Crystal; Space group; Case; Functional; Remark; Result
the reaction WO2F* → WOF* + O* on W(110); -; -; optB88-vdW//rev-vdW-DF2; this method puts whole depositions too far uphill; reaction energy at infinite separation of the adsorbed species -0.70 eV
InGaZnO4 in the amorphous phase; -; "Zn atom (bonded to 4 O; 3.47 Å from the defect) at an O vacancy holding one H (charge +1; as H on metal; the missing O was bonded to 3 In and 1 Zn; nearest metals In at 2.1 Å, In at 2.3 Å, In at 2.4 Å, Zn at 2.4 Å and Zn at 3.0 Å)"; HSE06 on r2SCAN geometries; "such values missed their lab check; a learned potential made the glass"; zinc-67 quadrupolar coupling C_Q 20.1 MHz
organosilicate glass (SiCOH) with 25% of the bridging O atoms replaced by CH2 (Si32C16O48H32 supercell); -; reaction Si-O + H2O → Si-OH + H-O of one molecule with one Si-O bond, avg. over 3 typical bond sites; rev-vdW-DF2 on r2SCAN+rVV10 geometries; "barely checked against measurements; the glass is a bond-switching model; probably about 0.2 eV too low, to judge by coupled cluster on molecules"; "transition-state energy relative to the gas-phase molecule and pristine glass 1.36 eV; barrier to reaction from the molecule's energetically most favourable state beside the bond 1.84 eV"
amorphous multicomponent oxide with In, Ga and Zn cations in a mole ratio of 2:2:1; -; "O atom (bonded to 2 In and 2 Zn; 3.44 Å from the defect) at interstitial H (charge +1; as a hydroxyl; nearest metals In at 2.5 Å, In at 2.7 Å, In at 2.7 Å, In at 2.7 Å and Zn at 2.7 Å)"; r2SCAN meta-GGA; "not checked against measurements; a learned potential made the glass; includes a lasting rearrangement of the glass; without the cell's charged background, about 0.2 eV higher per unit of positive charge; with the core hole its sign may differ"; "O 1s XPS binding energy shift (initial-state approximation) referenced to the mean of all O sites in the defect-free film -0.35 eV; O 1s binding energy shift in the initial-state approximation, relative to the same atom without the defect 0.46 eV"
gas-phase ion-pair formation e⁻ + IrCp(CO)(py) → IrCp(CO)⁻ + pyridine⁺ + e⁻; -; py: pyridine; PBE0-D3(BJ)//ωB97X-D3(BJ); not checked against measurements; thermodynamic energy threshold E_thr at 0 K 9.24 eV
a-InZnO (In:Zn = 5:1); -; "O atom (bonded to 3 In; 3.70 Å from the defect) at an O vacancy (charge 0; the missing O was bonded to 3 In and 1 Zn; nearest metals In at 1.8 Å, Zn at 2.4 Å, In at 2.6 Å, In at 2.7 Å and In at 3.0 Å)"; LAK on r2SCAN geometries; "such values missed their lab check; a learned potential made the glass; it may ionize in a larger cell"; nuclear quadrupole coupling constant C_Q of ¹⁷O 5.17 MHz
Mo(110), with half a layer of O in threefold hollows (2×1); -; reaction HfCl4 → HfCl3* + Cl* (dissociative adsorption), 1.12 nm² cell; rev-vdW-DF2//r2SCAN+rVV10; "not checked against measurements; other bonds change too"; ΔE_rxn from the separated reactants to the product -2.34 eV
amorphous multicomponent oxide with In, Ga and Zn cations in a mole ratio of 1:2:1; -; O atom (bonded to 1 In, 2 Ga and 1 Zn at 1.89 to 2.29 Å), defect-free, melt-quenched sample 3; HSE06 on r2SCAN geometries; "such values missed their lab check; a learned potential made the glass; the sign means little, as η is near 1"; nuclear quadrupole coupling constant C_Q of ¹⁷O 0.78 MHz
dissociative electron attachment to gas-phase AsH(vinyl) yielding AsH⁻ and neutral C2H3; -; -; PBE0-D3(BJ)//ωB97X-D3(BJ); not checked against measurements; thermodynamic energy threshold E_thr at 0 K 2.00 eV
CoCl2(10-14); -; ligand transfer Cl* + HCOOH → HCOO* + HCl, which hands HCOO to a top Co atom (originally bonded to 5 Cl), 1.49 nm² cell; r2SCAN+rVV10; -; new O–Co bond length in the product 1.92 Å
wurtzite Al0.75Sc0.25N:Mg (6.25% of cation sites) with compensating N vacancies (2.08% of N sites); -; zero stress, one Al33Sc12Mg3N47 SQS supercell, coherent switching path through the planar layered-hexagonal structure; r2SCAN+rVV10; -; "transition-state volume per cation 21.75 Å3; transition-state c/a ratio 1.299; calculated energy gap (at the transition state) 0.84 eV"
CH3CC adsorbed on the Al/Co-terminated CoAl(110) surface; -; -; rev-vdW-DF2; -; "smallest bond length between C of the adsorbate and Co of the surface 1.81 Å; smallest bond length between C of the adsorbate and Al of the surface 2.19 Å; largest C-C bond length inside the adsorbate 1.48 Å; C–H bond length in the adsorbate 1.10 Å"
amorphous WO3 with an OH density of 4.1 nm⁻², as a model of native W oxide; -; "reaction O-H* + Ru(EtCp)2 → O-Ru(EtCp)* + EtCpH (Ru(EtCp)2 = bis(ethylcyclopentadienyl)ruthenium) at a full inhibitor layer of trimethoxy(propyl)silane (bound by Si(nPr)(OMe)3 + H* → SiC5H13O2* + CH4O; 2.0 per nm²), 1.46 nm² supercell, gas pressure 10 Pa"; transition-state theory on rev-vdW-DF2//r2SCAN+rVV10; "not checked against measurements; a surface atom is drawn up, over an unknown barrier; no saddle was found; one patch of a glass that a learned potential made; the products lie above the transition state; with estimated vibrations"; log10 of the reactive uptake coefficient at 250 °C -30.4
the reaction CH3CH2C(O)CHCHCHCH* + O* → CH3CHC(O)CHCHCHCH* + OH* on Ir(111); -; -; harmonic transition-state theory on optB88-vdW//rev-vdW-DF2; "the same calculation in rev-vdW-DF2 missed its lab check on barriers; the barrier may be too low, as DFT didn't follow the whole path"; "base-10 logarithm of the per-site forward rate constant in s⁻¹ at 200 °C and unit coverages 4.4; base-10 logarithm of the per-site forward rate constant in s⁻¹ at 300 °C and unit coverages 5.8; base-10 logarithm of the per-site forward rate constant in s⁻¹ at 400 °C and unit coverages 6.8; 300 °C reverse rate constant per site at unit coverages, log10(k/s⁻¹) 5.8"
adsorbate-free CoSi2(111) cut to expose an intact Si-Co-Si sandwich layer; -; C atom (bonded to O and Co) of intact adsorbed CoCp(CO)2, coverage = 0.91/nm2; PBEsol ΔSCF on r2SCAN+rVV10 geometries; "not checked against measurements; partly dissociated, with a bond stretched by over 18%"; C 1s core-level shift relative to C bonded to O and Co in gas-phase CoCp(CO)2, after adding the work function of the adsorbate-free surface -1.10 eV
carbon; Fd-3m; primary C recoil, individual trajectory, 184-atom cell, T = 0 K, struck atom bound to 4 C atoms and given 61.6 eV of kinetic energy, directed about 3° from [110] and 37° from the direction of a bonding partner, C atom 2.5 Å forward along the recoil axis at a lateral offset of 0.1 Å; PBEsol on r2SCAN geometries; not checked against measurements; excess potential energy ΔE_pot over the pristine lattice at the trajectory's highest-energy snapshot 49.93 eV